DFT results

## ordered Ba0.5Sr0.5InSnH (Pm, no. 6), m/n superlattice, m = 1, n = 1
hybrid DFT (HSE06) results
mean distance from Sr to its 3 nearest neighbours: 2.701 Å
mean distance from Ba to its 3 nearest neighbours: 2.804 Å